crystal	symmetry	method	magnetization M [μB/atom]
rhodium telluride (Rh$_{7}$Te)	P4/nmm	PBE	0.00